Simulation summary

At the r2SCAN+rVV10 level, FeNbO4 (space group C2/m) shows a calculated density of 4.66 g cm⁻³, a ΔE vs. competing phases of 18 meV/atom and an E_coh of 6.25 eV atom⁻¹.

According to r2SCAN+U, TaTiCrO₆ (space group No. 102) has a calculated density of 6.48 g cm⁻³ and a ΔE vs. competing phases of -1 meV/atom.

According to r2SCAN+rVV10, breithauptite (nickel antimonide) (space group No. 194) has a calculated density of 8.85 g cm⁻³, an E_coh of 4.13 eV atom⁻¹ and a total DOS at the Fermi energy of 0.417 per eV per atom. In the lab, NiSb (P63/mmc) shows a density of 8.74 g/cm³ (breithauptite, X-ray density).

At the PBEsol level, Be₂Pt₂CeN (space group No. 139) shows a calculated density of 11.39 g cm⁻³, a ΔE vs. competing phases of 48 meV/atom and a total DOS at the Fermi energy of 1.02 per eV per atom.

According to rev-vdW-DF2, Ga₇ScSe₂₀ (space group No. 8) has a calculated density of 4.97 g cm⁻³ and a ΔE vs. competing phases of 44 meV/atom.

According to r2SCAN, Ta3O6N (space group Cm) has a calculated density of 7.89 g cm⁻³, a ΔE vs. competing phases of 9 meV/atom and an E_coh of 7.38 eV atom⁻¹.

According to r2SCAN, Ir₂Mg₅La (space group No. 71) has a calculated density of 6.31 g cm⁻³, a ΔE vs. competing phases of 13 meV/atom, an E_coh of 3.76 eV atom⁻¹ and a total DOS at the Fermi energy of 0.39 per eV per atom.

At the r2SCAN level, ZrGeSi (space group No. 63) (no spin) shows a calculated density of 6.06 g cm⁻³, an E_coh of 5.37 eV atom⁻¹ and a total DOS at the Fermi energy of 0.215 per eV per atom.

According to r2SCAN, ε-silver vanadium oxide (space group No. 12) has a calculated density of 4.86 g cm⁻³, a ΔE vs. competing phases of 4 meV/atom and an E_coh of 5.39 eV atom⁻¹.

According to r2SCAN+U, V₂CaBaO₇ (space group No. 62) has a calculated density of 3.91 g cm⁻³ and a ΔE vs. competing phases of 1 meV/atom.

At the r2SCAN level, BaGaN (space group C2/m) shows a calculated density of 5.19 g cm⁻³, a ΔE vs. competing phases of 46 meV/atom, an E_coh of 3.85 eV atom⁻¹ and a total DOS at the Fermi energy of 0.24 per eV per atom.

According to r2SCAN, Pt₂Rh₅ (space group No. 12) has a calculated density of 15.16 g cm⁻³, a ΔE vs. competing phases of 0 meV/atom, an E_coh of 5.53 eV atom⁻¹ and a total DOS at the Fermi energy of 1.42 per eV per atom.

According to r2SCAN+rVV10, orthorhombic beryllium silicon nitride has a calculated density of 3.25 g cm⁻³, a ΔE vs. competing phases of -152 meV/atom and an E_coh of 6.02 eV atom⁻¹. Experimentally, it has a density of 3.24 g/cm³ (298 K, X-ray).

At the r2SCAN+rVV10 level, AlZn₇Sm₁₆Sb₃₂ (space group No. 121) shows a calculated density of 7.51 g cm⁻³, a ΔE vs. competing phases of 4 meV/atom and a total DOS at the Fermi energy of 0.30 per eV per atom.

At the r2SCAN level, kesterite-type copper zinc silicon sulfide shows a calculated density of 4.04 g cm⁻³, a ΔE vs. competing phases of -18 meV/atom and an E_coh of 3.90 eV atom⁻¹. In the lab, Cu2ZnSiS4 (orthorhombic, Pmn21) shows a density of 3.94 g/cm³.

According to r2SCAN, NaNi6Ge4 (space group P-6m2) has a calculated density of 7.59 g cm⁻³, a ΔE vs. competing phases of 8 meV/atom, an E_coh of 4.30 eV atom⁻¹ and a total DOS at the Fermi energy of 0.36 per eV per atom.